Calculated properties

We ran optB88-vdW on SrAg3 (space group Pmmn) (remark: doubtful: it includes the strain energy of another functional's geometry) and found that its energy difference ΔE with respect to the R-3m phase is -5.95 meV per atom.
We ran DFT-PBEsol on CuAu-ordered InGaSb2 (space group P-4m2, no. 115) and found that its energy difference ΔE with respect to the R-3m phase is -103.7 meV per atom.
When TaCo3 (space group I4/mmm, no. 139) is calculated with DFT (LDA) (remark: doubtful: it includes the strain energy of another functional's geometry), the energy difference ΔE with respect to the R-3m phase is 57.39 meV per atom.
We ran LDA+U on cobalt chloride (space group P-3m1, no. 164) (remark: doubtful: it includes the strain energy of another functional's geometry) and found that its energy difference ΔE with respect to the R-3m phase is -0.17 meV per atom.
We ran PBEsol+D3(BJ) on sodium oxide (space group P63/mmc, no. 194) (remark: doubtful: it includes the strain energy of another functional's geometry) and found that its energy difference ΔE with respect to the R-3m phase is 123.2 meV per atom.